Computed values

At the DFT-r2SCAN level, TaTiB₄ (Immm) shows an intraband plasma frequency of 6.91 eV, a root-mean-square Fermi velocity of 8.29 ×10⁵ m/s, an interconnect figure of merit ρλ of 8.87 ×10⁻¹⁶ Ω m², a plasma frequency along the direction where it is lowest of 6.64 eV, a Drude plasma energy (maximum over directions) of 7.05 eV and a best-axis ρλ of 8.58 ×10⁻¹⁶ Ω m².
At the DFT-r2SCAN level, AuAg₂La₆ (P-3m1) shows a worst-axis ρ_0λ of 21.3 ×10⁻¹⁶ Ω m².
At the DFT-r2SCAN level, Hf2MnB2 (P4/mbm) shows a Mn quadrupolar coupling magnitude of 24.7 MHz, a Mn NQR frequency ν_NQR (highest line) of 7.42 MHz, an electric field gradient V_zz at B of -0.21 ×10²¹ V/m², an EFG asymmetry parameter η at the B site of 0.20, a B quadrupolar coupling magnitude of 0.207 MHz and a B NQR frequency ν_NQR (highest line) of 0.104 MHz.
According to DFT-r2SCAN, Zn₂Pt₉Sb (P4/mmm) has a platinum 5d density of states at the Fermi energy per eV per platinum atom of 0.67, a zinc 3d density of states at the Fermi energy per eV per zinc atom of 0.009, an antimony 5s density of states at the Fermi energy per eV per antimony atom of 0.013 and an antimony 5p density of states at the Fermi energy per eV per antimony atom of 0.11.
At the r2SCAN+rVV10 level, BeCs₂I₅ (Cm) shows a DOS at E_F with SOC of 0.08 per eV per atom.
According to r2SCAN+U, Cr₃Co₃Sb₂O₁₆ (P1) has an average Bader volume of Co of 7.1 Å^3, an average Bader volume of Cr of 6.9 Å^3, an average Bader volume of Sb of 9.2 Å^3 and an average Bader volume of O of 12.3 Å^3.
At the DFT-r2SCAN level, SnRhTh (P-62m) shows a calculated VBM–CBM gap of 0.0 eV.
According to DFT-r2SCAN, In₄Pd₄Y₃ (Immm) has an intraband plasma frequency of 3.90 eV, a root-mean-square Fermi velocity of 4.58 ×10⁵ m/s, an interconnect figure of merit ρλ of 16.5 ×10⁻¹⁶ Ω m², a plasma frequency along the direction where it is lowest of 3.24 eV, a Drude plasma energy (maximum over directions) of 4.86 eV and a best-axis ρλ of 10.5 ×10⁻¹⁶ Ω m².
According to r2SCAN+U, TcNiTlF₆ (Imma) has a m_e* of 7.00 m_0.
According to DFT-HSE06, PuTlCsO₄ (Imma) has a calculated VBM–CBM gap of 2.4 eV.
According to DFT-r2SCAN, CsAu(N3)4 (C2/c) has an average Bader volume of Cs of 36.5 Å^3, an average Bader volume of Au of 22.3 Å^3 and an average Bader volume of N of 15.0 Å^3.
According to DFT-HSE06, VTaAg₆Se₈ (P-4m2) has a calculated VBM–CBM gap of 1.7 eV.
According to r2SCAN+rVV10, Bi₅Ca₈P (I-4) has a Bi 6s orbital occupancy per atom of 1.8, an occupied Bi 6s band center relative to the Fermi level of -10.05 eV, a Bi 6p orbital occupancy per atom of 4.7, an occupied Bi 6p band center relative to the Fermi level of -1.42 eV, a P 3p orbital occupancy per atom of 4.9 and an occupied P 3p band center relative to the Fermi level of -1.55 eV.
At the r2SCAN+U level, Ta₂CrZn₂O₈ (P-1) shows a bulk-to-shear modulus ratio of 2.57, a longitudinal sound velocity of 5.07 km s⁻¹, a transverse sound velocity of 2.57 km s⁻¹, a Debye velocity of 2.88 km s⁻¹, a Θ_D of 380 K and a theoretical minimum κ_L of 1.1 W/(m·K).
At the DFT-r2SCAN level, cubic Ti₂CuS₄ shows a magnetic moment at the Ti site of 0.31 μ_B.
According to DFT-HSE06, CrInCuS₄ (Imma) has a calculated spin-resolved band gap (one channel) of 2.44 eV.